First-principles data

crystal	system	functional	remark	absorption energy (μ_S = E(H2S) − E(H2), gas-phase references, exothermic negative) [eV]	energy difference ΔE with respect to S at the surface adsorption site [eV]
subsurface interstitial S under the Pd(111) surface	1.7 S atoms/nm², most stable site up to 2.15 Å deep	rev-vdW-DF2	this method missed its lab check on pure metals; a host atom moved far off its site	-0.64	1.28